Simulation summary

Formula & Case & Functional & Shortest interfacial O-Hf bond, adsorbate O to substrate Hf [Å] & r$_{min}$(H···O), hydrogen bond O–H···O with adsorbate as H donor [Å] & Largest Δr(O–H) upon adsorption [Å] & Largest Δr(C–O) upon adsorption [Å] & Largest Δr(C–H) upon adsorption [Å] \\
\hline
MeOH adsorbed on bare monoclinic HfO2(-111) & coverage 0.76 per nm², intact & r²SCAN+rVV10 & 2.22 & 1.45 & 0.096 & 0.009 & -0.008 \\